Calculated properties

When Ge(100)-(2×1), with one OH and one H on each dimer, and every OH on the same side of the row is calculated with r2SCAN+rVV10 (remark: a thin slab's edges, which may be those of its other face), the CBM vs. vacuum is -3.74 eV.